Simulation summary

compound; case; functional; remark; E_vac − E_CBM [eV]
Ga2Sb2STe5; sheet; DFT-r2SCAN; doubtful; 4.68